First-principles data

harmonic transition-state theory on optB88-vdW//rev-vdW-DF2 predicts that the reaction Ru(Me-amd)2(CO)2* → Ru(Me-amd)2(CO)* + CO* on Al-terminated RuAl(100) precovered with 2.5 CH3 per nm² (1.61 nm² cell, Me-amd: N,N'-dimethylacetamidinate) (remark: the same calculation in rev-vdW-DF2 missed its lab check on clean surfaces' barriers; the barrier may be far too high, as the path may not begin at the reactant's lowest pose; the saddle has no imaginary mode on a rigid slab; DFT didn't follow the whole path; may be too fast, as any rise to the separated fragments isn't counted) has a log10 of the forward rate constant in s⁻¹ at 200 °C of -0.5, a log10 of the forward rate constant in s⁻¹ at 300 °C of 1.8 and a log10 of the forward rate constant in s⁻¹ at 400 °C of 3.4.

harmonic transition-state theory on optB88-vdW//rev-vdW-DF2 predicts that the reaction Ru(cymene)* + O* → Ru* + cyclo[C(CH(CH3)2)CHCHC(CH3)(O)CHCH]* on Ru(10-15) (cymene: p-cymene) (remark: the same calculation in rev-vdW-DF2 missed its lab check on barriers; an adsorbate's ring lies on the surface, and has nearly left its metal; only an estimate, as no saddle converged) has a log10 of the site-normalized forward rate constant in s⁻¹ at unit coverages, 200 °C of -18.5, a log10 of the site-normalized forward rate constant in s⁻¹ at unit coverages, 300 °C of -13.1 and a log10 of the site-normalized forward rate constant in s⁻¹ at unit coverages, 400 °C of -9.3.

harmonic transition-state theory on optB88-vdW//rev-vdW-DF2 gives the surface reaction Al(dmap)Cl2* -> AlCl2* + dmap* over the Al-terminated (10-11) surface of Ni2Al3 (dmap: 1-dimethylamino-2-propoxide) (remark: the same calculation in rev-vdW-DF2 missed its lab check on barriers; DFT didn't follow the whole path) a log10 of the forward rate constant in s⁻¹ at 200 °C of 1.7, a log10 of the forward rate constant in s⁻¹ at 300 °C of 3.8, a log10 of the forward rate constant in s⁻¹ at 400 °C of 5.2, a lg(k_rev/s⁻¹) at 300 °C, site-normalised, unit coverages of 3.8 and a reactive sticking coefficient at 300 °C (log10) of 0.0.

harmonic transition-state theory on rev-vdW-DF2 predicts that *NH2NH → *NHNH + *H over Rh(100) (remark: this method missed its lab check on barriers) has a log10 of the forward rate constant in s⁻¹ at 200 °C of 8.0, a log10 of the forward rate constant in s⁻¹ at 300 °C of 8.9, a log10 of the forward rate constant in s⁻¹ at 400 °C of 9.5 and a lg(k_rev/s⁻¹) at 300 °C, site-normalised, unit coverages of 1.0.

harmonic transition-state theory on RPBE//rev-vdW-DF2 predicts that the reaction Cu(hfac)(cod)* → Cu(hfac)* + cod* on Al-terminated θ-CuAl2(001) precovered with 3.8 CH3 per nm² (1.83 nm² cell, cod: 1,5-cyclooctadiene, hfac: hexafluoroacetylacetonate) (remark: the surface itself rearranges; a bond is so stretched that an adsorbate may be little more than its pieces; an adsorbed state may be short-lived; it may split as it lands; the saddle has no imaginary mode on a rigid slab; the search may have missed a lower arrangement of the layer; may be too fast, as any rise to the separated fragments isn't counted; further bonds break past the saddle) has a log10 of the forward rate constant in s⁻¹ at 200 °C of 4.6, a log10 of the forward rate constant in s⁻¹ at 300 °C of 6.1 and a log10 of the forward rate constant in s⁻¹ at 400 °C of 7.2.

harmonic transition-state theory on optB88-vdW//rev-vdW-DF2 predicts that the reaction CH3C* → CH2C* + H* on Ir(100) (remark: the same calculation in rev-vdW-DF2 missed its lab check on barriers) has a log10 of the forward rate constant in s⁻¹ at 200 °C of 4.2, a log10 of the forward rate constant in s⁻¹ at 300 °C of 5.7, a log10 of the forward rate constant in s⁻¹ at 400 °C of 6.7 and a lg(k_rev/s⁻¹) at 300 °C, site-normalised, unit coverages of 6.7.

harmonic transition-state theory on RPBE//rev-vdW-DF2 predicts that Al(CH3)3F* + PtF5* → Al(CH3)2F* + Pt(CH3)F5* on Pt(111) (remark: a bond is so stretched that an adsorbate may be little more than its pieces; a lower minimum lies just before the saddle; only an estimate, as no saddle converged) has a log10 of the site-normalized forward rate constant in s⁻¹ at unit coverages, 200 °C of 3.6, a log10 of the site-normalized forward rate constant in s⁻¹ at unit coverages, 300 °C of 5.1 and a log10 of the site-normalized forward rate constant in s⁻¹ at unit coverages, 400 °C of 6.2.

harmonic transition-state theory on r2SCAN+rVV10//rev-vdW-DF2 predicts that the reaction Co(cyclo[C(CHCH3)CHCHCHCH])(EtCp)* → Co(EtCp)* + cyclo[C(CHCH3)CHCHCHCH]* on Si-terminated CoSi2(111) precovered with 16.1 Si per nm² (1.49 nm² cell) (remark: the same calculation in rev-vdW-DF2 missed its lab check on clean surfaces' barriers; DFT didn't follow the whole path) has a log10 of the forward rate constant in s⁻¹ at 200 °C of -1.9, a log10 of the forward rate constant in s⁻¹ at 300 °C of 0.9, a log10 of the forward rate constant in s⁻¹ at 400 °C of 2.8 and a lg(k_rev/s⁻¹) at 300 °C, site-normalised, unit coverages of -13.1.

harmonic transition-state theory on RPBE//rev-vdW-DF2 gives the SiHCl2–Cl bond-breaking step SiHCl3* → SiHCl2* + Cl* on Si-terminated t-MoSi2(112) with 2.4 (CH3)3CN nm⁻² preadsorbed (1.65 nm² cell) (remark: the barrier may be too low, as DFT didn't follow the whole path; the reactant is unbound in this method, so this means little) a log10 of the forward rate constant in s⁻¹ at 200 °C of -14.5, a log10 of the forward rate constant in s⁻¹ at 300 °C of -9.9 and a log10 of the forward rate constant in s⁻¹ at 400 °C of -6.7.

harmonic transition-state theory on r2SCAN+rVV10//rev-vdW-DF2 gives the surface reaction SiCl4* → SiCl3* + Cl* over CoSi(100) (Co/Si termination) at a Me-amd coverage of 3.2 per nm² (1.56 nm² cell, Me-amd: N,N'-dimethylacetamidinate) (remark: the same calculation in rev-vdW-DF2 missed its lab check on clean surfaces' barriers; the layer has a lower arrangement that the search missed; the barrier may be too low, as DFT didn't follow the whole path; a lower path may have been missed; the slab's lower magnetic state isn't used; may be too fast, as any rise to the separated fragments isn't counted) a log10 of the forward rate constant in s⁻¹ at 200 °C of 7.2, a log10 of the forward rate constant in s⁻¹ at 300 °C of 8.2 and a log10 of the forward rate constant in s⁻¹ at 400 °C of 8.9.

harmonic transition-state theory on r2SCAN+rVV10//rev-vdW-DF2 gives the reaction Mo(C6H6)2* + O* → Mo(cyclo[CCHCHCHCHCH])(C6H6)* + OH* on Mo(321) (remark: the same calculation in rev-vdW-DF2 missed its lab check on barriers; an adsorbate's ring lies on the surface, and has nearly left its metal; the barrier may be far too high, as the path may not begin at the reactant's lowest pose) a log10 of the site-normalized forward rate constant in s⁻¹ at unit coverages, 200 °C of -2.7, a log10 of the site-normalized forward rate constant in s⁻¹ at unit coverages, 300 °C of -0.1, a log10 of the site-normalized forward rate constant in s⁻¹ at unit coverages, 400 °C of 1.8 and a lg(k_rev/s⁻¹) at 300 °C, site-normalised, unit coverages of 0.0.

harmonic transition-state theory on rev-vdW-DF2 gives the reaction WO2Cl2* → WO2Cl* + Cl* on Si-terminated tetragonal WSi2(112) precovered with 18.5 W per nm² (1.24 nm² cell) (remark: this method missed its lab check on clean surfaces' barriers; the surface itself rearranges; an adsorbed state may be short-lived; it may split as it lands; the layer is metastable; may be too fast, as any rise to the separated fragments isn't counted) a log10 of the forward rate constant in s⁻¹ at 200 °C of 9.3, a log10 of the forward rate constant in s⁻¹ at 300 °C of 10.0 and a log10 of the forward rate constant in s⁻¹ at 400 °C of 10.4.

harmonic transition-state theory on r2SCAN+rVV10//rev-vdW-DF2 gives dissociation of adsorbed CH3Cl into CH3* and Cl* on Al-terminated ZrAl3(110) (D0₂₃ structure) (remark: the same calculation in rev-vdW-DF2 missed its lab check on barriers) a log10 of the forward rate constant in s⁻¹ at 200 °C of 10.4, a log10 of the forward rate constant in s⁻¹ at 300 °C of 10.9, a log10 of the forward rate constant in s⁻¹ at 400 °C of 11.3, a lg(k_rev/s⁻¹) at 300 °C, site-normalised, unit coverages of -7.8 and a reactive sticking coefficient at 300 °C (log10) of -0.6.

harmonic transition-state theory on r2SCAN+rVV10//rev-vdW-DF2 gives the reaction TaH2(NH3)Cp2* → TaH2(NH2)Cp2* + H* on N-terminated ε-TaN(10-11) (remark: the same calculation in rev-vdW-DF2 missed its lab check on barriers; an adsorbate's ring lies on the surface, and has nearly left its metal; the saddle is mainly another motion than the bond's breaking) a log10 of the forward rate constant in s⁻¹ at 200 °C of -1.1, a log10 of the forward rate constant in s⁻¹ at 300 °C of 1.5 and a log10 of the forward rate constant in s⁻¹ at 400 °C of 3.5.

harmonic transition-state theory on r2SCAN+rVV10//rev-vdW-DF2 predicts that the decomposition of surface-bound Mo(C6H6)2 to surface-bound Mo(C6H6) and C6H6 on silicon-terminated Mo5Si3(110) (remark: the same calculation in rev-vdW-DF2 missed its lab check on barriers; the path may rise further; only an estimate, as no saddle converged) has a log10 of the forward rate constant in s⁻¹ at 200 °C of -10.9, a log10 of the forward rate constant in s⁻¹ at 300 °C of -6.6, a log10 of the forward rate constant in s⁻¹ at 400 °C of -3.6, a lg(k_rev/s⁻¹) at 300 °C, site-normalised, unit coverages of -26.7 and a reactive sticking coefficient at 300 °C (log10) of -13.0.

harmonic transition-state theory on r2SCAN+rVV10//rev-vdW-DF2 predicts that the reaction PtCl2(CO)2* → PtCl2(CO)* + CO* on Si-terminated PtSi(011) (axes b < a < c) precovered with 17.7 Pt per nm² (1.58 nm² cell) (remark: the same calculation in rev-vdW-DF2 missed its lab check on clean surfaces' barriers; the surface itself rearranges; an adsorbed state may be short-lived; may be too fast, as any rise to the separated fragments isn't counted) has a log10 of the forward rate constant in s⁻¹ at 200 °C of 12.7, a log10 of the forward rate constant in s⁻¹ at 300 °C of 12.8 and a log10 of the forward rate constant in s⁻¹ at 400 °C of 12.8.